crystal	symmetry	system	theory	remark	result
WF6···(CH3)3CNH2 reactant complex on the gas-phase protonolysis pathway to W((CH3)3CNH)F5 + HF	-	S = 0	ωB97M-V//ωB97X-D3(BJ)	not checked against measurements	relative enthalpy at 298 K (vs. separated reactants) -51.7 kJ/mol
wurtzite GaN with P on 4.17% of the anion sites	-	stress-free, Ga48P2N46 cell, single domain	DFT (LDA)	not checked against measurements	C11 350 GPa; C12 133 GPa; C13 96 GPa; C33 393 GPa; C44 92 GPa
W segregated at the Σ5 (310)[001] symmetric tilt grain boundary in bcc Mo	-	most energetically favourable site, 1 impurity atom per 0.78 nm²	DFT (r2SCAN)	-	shortest W–Mo interatomic distance involving the solute 2.64 Å; Bader charge on the W solute atom -0.16 e; Voronoi volume of the W solute 15.6 Å3
CH3CH2CH2CH2 adsorbed on Si-terminated ZrSi2(021) (axes c < a < b)	-	-	rev-vdW-DF2	-	d(C_ads–Si_surf), shortest 1.94 Å; d(C_ads–Zr_surf), shortest 2.82 Å; d(H_ads–Zr_surf), shortest 2.23 Å; maximum C–C bond distance in the adsorbate 1.54 Å
low-density amorphous InGaZnO4 (5.53 g/cm³)	-	O atom (neighbours Ga at 1.77 Å (which has 3 O), In at 2.18 Å (5 O), In at 2.21 Å (5 O); 2.66 Å from the defect) at an O vacancy (charge +2; the missing O was bonded to 1 In, 1 Ga and 2 Zn; nearest metals Ga at 2.4 Å, In at 2.5 Å, Zn at 2.5 Å, Zn at 2.8 Å and Ga at 3.2 Å)	LAK on r2SCAN geometries	such values missed their lab check; a learned potential made the glass	¹⁷O C_Q 6.59 MHz; EFG asymmetry parameter η 0.06
ABC-type thermal ALD of Ir on Ir(111) (A = Ir(Me-amd)(CO)2, B = NH3, C = H2)	-	doses: 10 Pa for 2 s then 100 Pa for 10 s then 100 Pa for 10 s, with 5 s purges, Me-amd: N,N'-dimethylacetamidinate	a mean-field microkinetic model on RPBE//rev-vdW-DF2 (worse than guessing on published processes)	this model missed its lab check; the model has no sink for the precursor's carbon, so any that stays limits growth; self-limited growth; growth that counts as self-limited may still rise with the dose	net number of Ir atoms deposited per unit area per cycle at 400 °C 2.3 atoms/nm²
F atom loss from gaseous RhF4 to form RhF3	-	-	B2GP-PLYP-D3(BJ)//ωB97X-D3(BJ)	not checked against measurements	energy required to break the bond at T = 0 K 2.72 eV
gaseous SrCl2⁻	-	doublet, anion of: strontium dichloride	ωB97X-D3(BJ)	-	harm. freq. (mode 1/3, ascending) 66 cm-1; harm. freq. (mode 2/3, ascending) 248 cm-1; harm. freq. (mode 3/3, ascending) 270 cm-1
the reaction NH* + O* → OH* + N* on Si-terminated PtSi(011) (axes b < a < c)	-	-	optB88-vdW//rev-vdW-DF2	not checked against measurements; the surface itself rearranges	reaction energy for separately adsorbed reactants and products 0.30 eV
α-aluminum fluoride	-	carbon interstitial defect (C_i)	DFT (r2SCAN)	the spin is unsure; a lower state may be missing	unpaired electron number in the q = +2 state 0.0; unpaired electron number in the q = +1 state 1; unpaired electron number in the q = 0 state 0.0; unpaired electron number in the q = -1 state 1; unpaired electron number in the q = -2 state 0.0; m_loc(C), q = +1, PAW-sphere projection 0.41 μB
In3AlAs4	No. 215	substitutional sodium impurity at the indium site (NaIn), chemically ordered alloy	DD-RSH-CAM	may be too deep; a charge may not be stable	0–0 transition energy for electron capture starting from charge state -1 0.63 eV; lattice relaxation energy for electron capture by the -1 charge state 0.24 eV; avg. phonon energy (e⁻ capture at q = -1) 19 meV; Huang–Rhys factor S (lower bound, electron capture, q = -1) 12.3; classical barrier for electron capture by multiphonon emission at a center of charge -1 0.16 eV; Eem (radiative e⁻ capture, initial charge -1) 0.39 eV
gaseous IrF(CO)3	-	name: tricarbonylfluoroiridium	ωB97X-D3(BJ)	-	Ir–F interatomic distance 1.962 Å; min. Ir-C distance (centre to ligand) 1.851 Å; longest Ir–C distance from the central atom to a ligand 1.952 Å; minimum C-Ir-C angle 91 degrees; largest ∠C–Ir–C 178 degrees; smallest C–Ir–F valence angle 89 degrees
Σ59 (553)[1-10] symmetric tilt grain boundary in fcc Cu	-	-	DFT (r2SCAN)	this method missed its lab check	grain boundary energy 0.872 J/m2; area-normalised excess volume 0.25 Å
calcium- and germanium-codoped wurtzite AlN, with 12.5% and 12.5% of cation sites occupied, respectively	-	zero pressure, one Al36Ca6Ge6N48 SQS	DFT (LDA)	the same calculation in r2SCAN+rVV10 missed its lab check	electromechanical coupling coefficient k_t² 7.4 %
a-InGaZnO (In:Ga:Zn = 1:3:6)	-	O atom (bonded to 1 In and 3 Zn at 1.94 to 2.09 Å), pristine, quenched model 3	DFT (r2SCAN)	such values missed their lab check; a learned potential made the glass	¹⁷O C_Q 2.20 MHz; EFG asymmetry parameter η 0.85
polar orthorhombic (space group No. 29) ZrO2 co-substituted with La (3.12% of cation sites) and Y (3.12% of cation sites) plus compensating O-site vacancies (1.56% of O sites)	-	fully relaxed at zero stress, one Zr30LaYO63 special quasirandom structure, uniform switching path that exchanges the polar and spacer layers	r2SCAN+rVV10	-	cell volume per cation at the saddle point 34.43 Å3; computed E_gap (at the transition state) 4.0 eV
aqueous conversion of [Zn(HCO3)(OH)(H2O)3] (trigonal bipyramidal, singlet, ligand bound by 1 O, protonated at O) to [Zn(HCO3)(OH)(H2O)2] (tetrahedral, singlet, ligand bound by 1 O, protonated at O)	-	balanced by liquid water; ligand, in any protonation state: carbonate	ωB97M-V/SMD//B3LYP-D4 with no outer waters	not checked against measurements	standard Gibbs free energy change at 25 °C -2.1 kJ/mol
WZ Al0.67Sc0.33N(0001) between (0001)-oriented zirconium plates with no voltage across them	-	8 cation planes thick, ordered alloy with zigzag chains of the rarer cation, hcp Zr strained to fit the film, single domain, planes counted from the interface that the polarization points away from	r2SCAN+rVV10	not checked against measurements; an interface reacted	DOS at the Fermi level in cation layer 1 0.13 per eV per cation; DOS at the Fermi level in cation layer 2 0.041 per eV per cation; DOS at the Fermi level in cation layer 3 0.0087 per eV per cation; DOS at the Fermi level in cation layer 4 0.0019 per eV per cation; DOS at the Fermi level in cation layer 5 0.00092 per eV per cation; DOS at the Fermi level in cation layer 6 0.0053 per eV per cation
amorphous TiO2 with 4.1 OH/nm²	-	reaction [C4H9S]* + MoO2Cl2 → Cl* + [C4H9S]MoO2Cl at a full inhibitor layer of butanethiol (bound by BuSH + OH* → C4H9S* + H2O; 2.7 per nm²), less one molecule per cell,, lateral cell area 1.46 nm², under 10 Pa of gas	transition-state theory on HSE06-D3(BJ)//r2SCAN+rVV10	not checked against measurements; no saddle was found; one patch of a glass that a learned potential made; the products lie above the transition state; with estimated vibrations	lg of the reactive collision probability at the surface at 400 °C 0.0
GaN	P63mc	ordered alloy with Cd on 1 of 8 Ga sites, wurtzite structure, neutral Ga7CdN8 cell of symmetry P3m1, in shear on (10-10) along [-12-10], other stresses relaxed	DFT-PBEsol	-	shear force per unit deformed area at 1.4% shear strain 1.05 GPa; shear force per unit deformed area at 3.5% shear strain 2.62 GPa; shear force per unit deformed area at 7% shear strain 5.20 GPa; shear force per unit deformed area at 10.5% shear strain 7.72 GPa; shear force per unit deformed area at 14% shear strain 10.1 GPa; shear force per unit deformed area at 17.5% shear strain 12.2 GPa
m-HfO2 (-101) slab in vacuum (P21/c, 8 cation layers)	-	with 3 adsorbed NH3 per face in a 35 Å² surface unit cell	r2SCAN+rVV10	not checked against measurements; some molecules are loosely bound and turn easily; sensitive to the arrangement of H	magnitude of the vacuum potential step across the slab 0.51 eV; ionisation potential shift relative to the clean slab (measured from the bulk valence band maximum, averaged over the two faces) -2.63 eV
C2H4 on bare C54-phase TiSi2(001)	-	molecular adsorbate, areal density 0.64 nm⁻²	r2SCAN+rVV10	not checked against measurements; the thin slab distorts; the surface is metastable, as it has a lower form	adsorption energy (negative if bound) -1.64 eV
Cu3Al	No. 59	copper-site vacancy (VCu), mm2 site, 2 equivalent positions per conventional cell, b axis longer than a	DFT (r2SCAN)	-	defect relaxation volume (128-site supercell) -3.4 Å3
adsorbed H2O on CH3-terminated amorphous SiO2, with 4.1 CH3 per nm² bonded to surface Si	-	molecular adsorbate, areal density 0.69 nm⁻²	r2SCAN+rVV10	not checked against measurements; one small patch, and a learned potential made the glass	adsorption energy (negative if bound) -0.43 eV
monoclinic Hf0.5Zr0.5O2 (P21/c) alloyed with La and Ta at 3.12% and 3.12% of the metal sites, respectively	-	zero pressure, one Hf15Zr15LaTaO64 SQS	DFT (r2SCAN)	not checked against measurements	energy relative to the polar o-phase (Pca2_1) -45.5 meV per formula unit
rock-salt zirconium nitride	-	substitutional carbon impurity at the nitrogen site adjacent to a nitrogen-site vacancy (CN–VN), at the global minimum of its migration energy profile	DFT-PBEsol	a rival form or path lies close; not checked against measurements	lowest principal value of the force dipole tensor (positive when it dilates the crystal) 3.6 eV; P2, elastic dipole tensor eigenvalue with P1 ≤ P2 ≤ P3 (positive for expansion) 3.6 eV; elastic dipole tensor, max. principal value (> 0 for expansion) 3.7 eV
Cu(111) (clean) vs. a-SiO2 (4.1 OH nm⁻²)	-	initial uptake of (cyclopentadienyl)tris(dimethylamido)hafnium after the inhibitor trichloro(propyl)silane (100 Pa; a full layer wherever it stays), precursor partial pressure 10 Pa	transition-state theory on r2SCAN+rVV10 (no better than guessing on published processes)	this method missed its lab check on sticking probabilities; first steps on ideal surfaces, not a film's selectivity; one patch of a glass that a learned potential made; the slab has a lower form; this approach missed its lab check on selectivity; uptake on Cu(111) is rough	decadic logarithm of the uptake rate ratio r(Cu(111))/r(SiO2) at 150 °C -6.4; decadic logarithm of the uptake rate ratio r(Cu(111))/r(SiO2) at 250 °C -6.4
dissociative electron attachment to gas-phase Ni(O2CH)2 forming O2CH⁻ and Ni(O2CH)	-	-	PBE0-D3(BJ)//ωB97X-D3(BJ)	not checked against measurements; a ground state's spin is unsure	thermodynamic threshold energy at 0 K 0.76 eV
wurtzite GaN with Sc on 25% of the cation sites	-	(0001) film at 0% biaxial strain, one quasi-random Ga36Sc12N48 cell, lowest unconstrained path found for polarization reversal in 48 formula units	DFT-PBEsol	not checked against measurements	polarization switching barrier 90.2 meV per formula unit
surface reaction SiHOH_ads → OH_ads + SiH_ads over Ru(10-15)	-	-	r2SCAN+rVV10//rev-vdW-DF2	not checked against measurements	reaction energy for separately adsorbed reactants and products -0.81 eV
amorphous indium gallium oxide with an atomic In:Ga ratio of 3:1	-	O atom (bonded to 3 In and 1 Ga; 3.69 Å from the defect) at interstitial H (charge +1; as a hydroxyl; nearest metals Ga at 2.4 Å, In at 2.5 Å, Ga at 2.5 Å, In at 2.5 Å and In at 2.6 Å)	HSE06 on r2SCAN geometries	such values missed their lab check; a learned potential made the glass; the structure isn't a minimum in HSE06	¹⁷O C_Q 2.99 MHz
c-boron phosphide	-	substitutional zirconium impurity at the boron site (ZrB)	DFT (r2SCAN)	-	unpaired electron number in the q = +1 state 0.0; unpaired electron number in the q = 0 state 1; m_loc(Zr), q = 0, PAW-sphere projection 0.28 μB